Calculated properties

r²SCAN predicts that a NaAg2Te2(10-13) slab in P-3m1, #164 has a vacuum work function of 4.8 eV.
r2SCAN+rVV10 predicts that a BaBeSi(10-12) slab in P63/mmc, #194 has a vacuum work function of 2.8 eV.